Calculated properties

hydroxylated α-cristobalite SiO<sub>2</sub>(101) (4.9 OH/nm², single silanols), etch step (*O)SiF3 + HCl(g) + NH3(g) → *OH + NH3(g) + SiClF3(g) (HCl breaking the last Si-O back bond, with NH3 as the proton's relay; once the site has reacted with 2 HF), 1.63 nm² cell by r2SCAN+rVV10 -> highest occupied orbital energy of the initial slab on the absolute vacuum scale -8.26 eV, slab LUMO energy vs. vacuum before the reaction step -1.62 eV, E<sub>HOMO</sub> of the reacted slab (E<sub>vac</sub> = 0, any gas product removed) -8.05 eV, lowest unoccupied eigenvalue of the reacted slab, referenced to the vacuum level, with no gas-phase products present -1.48 eV